{"formula": "isolated system of one neutral nitrogen atom and one neutral manganese atom", "case": "CM-frame energies, classical scattering off the repulsive wall of the lowest electronic state found", "xc": "scalar-relativistic MP2", "remark": "not checked against measurements; far from CCSD(T), as second order isn't enough", "MTCS at 100 eV [Å²]": 1.85, "MTCS at 300 eV [Å²]": 1.11, "MTCS at 1000 eV [Å²]": 0.539, "MTCS at 3000 eV [Å²]": 0.222}
{"formula": "reaction [Zn(H₂O)₆]²⁺ + CH₄N₂S ⇌ [Zn(CH₄N₂S)(H₂O)₅]²⁺ + H₂O in aqueous solution", "case": "ligand, in any protonation state: thiourea", "xc": "ωB97M-V/SMD//B3LYP-D4 with no outer waters", "remark": "this method missed its lab check; the method's mean absolute error on like measurements is 8.1 log units", "binding constant expressed as log10 K at 25 °C": -0.6, "standard free energy of reaction (ΔG°_r, 25 °C) [kJ/mol]": 3.2}
{"formula": "amorphous multicomponent oxide with In, Ga and Zn cations in a mole ratio of 4:1:1", "case": "O atom (bonded to 3 In and 1 Ga; 3.23 Å from the defect) at an O vacancy holding one H (charge +1; as H on metal; the missing O was bonded to 3 In and 1 Zn; nearest metals In at 2.0 Å, In at 2.2 Å, Zn at 2.3 Å, In at 2.4 Å and Zn at 3.2 Å)", "xc": "HSE06 on r2SCAN geometries", "remark": "such values missed their lab check; a learned potential made the glass", "¹⁷O quadrupole coupling constant (C_Q) [MHz]": 2.14}
{"formula": "dissociation of adsorbed CH₃CH into adsorbed CH₃ and CH on Si-terminated hexagonal MoSi₂(101̄1)", "xc": "rev-vdW-DF2", "remark": "this method missed its lab check", "Ea from the adsorbed reactant [eV]": 1.78}
{"formula": "gaseous WF4(OtBu)", "case": "name: (tert-butoxo)tetrafluorotungsten", "xc": "ωB97M-V//ωB97X-D3(BJ)", "remark": "not checked against measurements", "adiabatic ionization potential (cation consists of loosely bound fragments) [eV]": 7.10}
{"formula": "a-In₂O₃", "case": "O atom (bonded to 4 In; 3.48 Å from the defect) at interstitial H (charge -1; as a hydroxyl; nearest metals In at 2.3 Å, In at 2.6 Å, In at 2.7 Å, In at 2.8 Å and In at 3.0 Å)", "xc": "LAK on r2SCAN geometries", "remark": "such values missed their lab check; a learned potential made the glass; it may ionize in a larger cell; metals trap two of the electrons, and in HSE06 such forms are almost never as stable as charge +1; includes a lasting rearrangement of the glass", "¹⁷O quadrupole coupling constant (C_Q) [MHz]": -1.05}
{"formula": "gaseous SiMe3(dmp)", "case": "dmp: 3-dimethylaminopropyl", "xc": "PBE0-D3(BJ)", "electric dipole moment [D]": 0.46, "highest occupied molecular orbital eigenvalue, ε_HOMO [eV]": -6.15, "calculated HOMO–LUMO gap [eV]": 5.90, "zero-point vibrational correction [kJ/mol]": 731.0, "standard absolute molar entropy, 298 K [J/(mol K)]": 511, "harmonic wavenumber of the strongest infrared band [cm⁻¹]": 2931}
{"formula": "amorphous multicomponent oxide with In, Ga and Zn cations in a mole ratio of 5:1:3", "case": "O atom (bonded to 2 In and 2 Zn; 3.75 Å from the defect) at an O vacancy (charge 0; the missing O was bonded to 2 In, 1 Ga and 1 Zn; nearest metals In at 1.6 Å, In at 2.0 Å, Zn at 2.5 Å, Ga at 2.8 Å and Zn at 3.6 Å)", "xc": "DFT (r2SCAN)", "remark": "such values missed their lab check; a learned potential made the glass", "¹⁷O quadrupole coupling constant (C_Q) [MHz]": -2.23, "quadrupole asymmetry parameter η": 0.85}
{"formula": "β-Ga₂O₃:Ta (C2/m, [Ta] = 6.3×10²⁰ cm⁻³, on 1.67% of Ga sites)", "case": "ordered neutral dopants, site CN = 6 (O neighbors), undoped-host lattice (r2SCAN), w/o SOC", "xc": "LAK on r2SCAN geometries", "remark": "not checked against measurements", "proportion of the CBM wavefunction residing on Ta [%]": 21, "CBM exchange splitting ΔEex (minority − majority) [eV]": 0.098}
{"formula": "3-atom Ti cluster on Ru(0001), with a full layer of H in fcc hollows", "case": "lowest-energy configuration found, surface reaction allowed", "xc": "RPBE", "remark": "the same calculation in r2SCAN+rVV10 missed its lab check; it reacts with the surface, and a lower structure may well be missing", "energy gain per atom on clustering of isolated adatoms (positive if clustering is favourable) [eV]": 0.54, "energy per metal atom referenced to the bulk phase of the metal [eV]": -0.41, "average binding energy per atom of the supported cluster, free-atom reference (positive = bound) [eV]": 5.23}
{"formula": "the gas-phase reaction [MnCl2]2 → 2 MnCl2", "xc": "a collision-limit estimate on ωB97M-V//PBE0-D3(BJ)", "remark": "not checked against measurements; spin-contaminated; a ground state's spin is unsure", "log10(k∞,max/s⁻¹) at 200 °C": 1.6, "log10(k∞,max/s⁻¹) at 300 °C": 4.4, "log10(k∞,max/s⁻¹) at 400 °C": 6.5}
{"formula": "Si(100)-(2×1) with two H atoms per dimer, one at each end", "case": "surface Si atom (bonded to 3 Si, and to Mo of the adsorbate; 0.1 Å below the adsorbate-free surface's top heavy atom) beside the adsorbed product of the step Si-H* + MoO2Cl2 → Si-MoO2Cl* + HCl, adsorbed at an areal density of 0.85/nm²", "xc": "PBEsol ΔSCF on r2SCAN+rVV10 geometries", "remark": "its lab check passed, but had no case like this; the product may have lower forms", "Si 2p3/2 core ionization energy (relative to the vacuum level of the surface with no adsorbate, calibrated using one experimental peak) [eV]": 104.06, "ΔBE(Si 2p3/2) vs. the substrate peak [eV]": 0.07}
{"formula": "trimethylsilylated amorphous SiO₂ (2.1 OSiMe3 nm⁻², 2.1 OH nm⁻²)", "case": "band of the antisymmetric deformation of CH3 bonded to Si (18 modes per cell), lateral cell size 1.5 nm²", "xc": "r2SCAN+rVV10", "remark": "such values missed their lab check in r2SCAN+rVV10; one small patch, and a learned potential made the glass", "min. harmonic freq. in the band [cm⁻¹]": 1424, "maximum harmonic wavenumber among the band's modes [cm⁻¹]": 1462}
{"formula": "HfZrO4", "sg": "Pc", "case": "Cu on Hf's site, polar orthorhombic phase, Hf and Zr in alternate (001) planes, charge +2, spin 3/2, about C1 symmetry, nucleus: O with 2 Hf at 2.09 to 2.14 Å, 1 O at 2.19 Å and 1 Zr at 2.19 Å, 5.66 Å from the atom with the most spin", "xc": "DD-PBE0 on HSE06 geometries", "remark": "a lower, rearranged state exists", "isotropic hyperfine parameter a for ¹⁷O [MHz]": -18.3, "uniaxial hyperfine constant b of the oxygen-17 nucleus (A∥ = a + 2b) [MHz]": -19.6, "nuclear quadrupole coupling constant of ¹⁷O [MHz]": -4.98, "Voronoi spin population of the atom [electrons]": 0.356}
{"formula": "TiSi₂", "sg": "Fddd", "case": "C54 crystal, b axis shortest and c longest, stretched parallel to [101], all but the axial stress relaxed", "xc": "DFT (r2SCAN)", "bond length d of the most stretched Si–Si pair at a tensile strain of 12.5% [Å]": 2.710, "bond length d of the most stretched Si–Si pair at a tensile strain of 15% [Å]": 2.810, "bond length d of the most stretched Si–Si pair at a tensile strain of 15.7% [Å]": 2.837, "bond length d of the most stretched Si–Si pair at a tensile strain of 16.2% [Å]": 2.862, "bond length d of the most stretched Si–Si pair at a tensile strain of 16.9% [Å]": 2.894, "bond length d of the most stretched Si–Si pair at a tensile strain of 17.5% [Å]": 2.929}
{"formula": "SiPh(OMe)3 adsorbed on bare RuO2(110)", "case": "coverage 0.85 per nm², reacted: split into SiC8H11O2 (on O and Ru) and CH3O (on Ru), 1 Si-O bond opened", "xc": "rev-vdW-DF2", "remark": "the same calculation in r2SCAN+rVV10 missed its lab check; other products may be lower", "reactive adsorption energy relative to the gas-phase molecule (negative = exothermic) [eV]": -3.29}